AlWTaTi (P4mm, No. 99) | DFT (PBEsol) | elastic Debye temperature 351.0 K